Simulation summary

Task: estimate the HSE06 on r2SCAN+rVV10 geometries result for a free-standing (111) slab of monoclinic (P21/c) HfO2 with 2 cation layers (lateral cell dimensions optimized, as-cut areas used, no adsorbates) (remark: not checked against measurements; the film left that phase as it relaxed, and what it became depends on the search; the k-mesh can miss a band edge).
Answer: ionisation energy (mean of both faces) 8.54 eV, electron affinity (mean of both faces) 2.17 eV and calculated band gap (counting any surface states) 6.37 eV

Task: estimate the one-shot HSE06 on r2SCAN+rVV10 orbitals and geometries result for a free-standing (111) film of 5 cation layers cut from non-polar orthorhombic (Pbcn) ZrO2 (indexed on a 5.0 × 5.6 × 5.2 Å cell, bare) (remark: this method missed its lab check; the Pbcn crystal isn't quite a minimum; it may have no barrier to the lower form; only metastable; the k-mesh can miss a band edge).
Answer: ionisation energy (from the bulk band edge, mean of both faces) 8.28 eV

Q: What does one-shot HSE06 on r2SCAN+rVV10 orbitals and geometries give for a free-standing (001) slab of monoclinic (P21/c) Hf0.5Zr0.5O2 with 6 cation layers (Hf and Zr occupying alternate planes, O adatoms in a peroxide configuration, 2 per side per 27 Å² surface cell) (remark: not checked against measurements; the k-mesh can miss a band edge)?
A: The ionisation energy (face with the higher vacuum level) is 8.47 eV, the ionisation energy (face with the lower vacuum level) is 8.44 eV, the electron affinity (face with the higher vacuum level) is 3.88 eV, the electron affinity (face with the lower vacuum level) is 3.85 eV and the calculated band gap (counting any surface states) is 4.59 eV.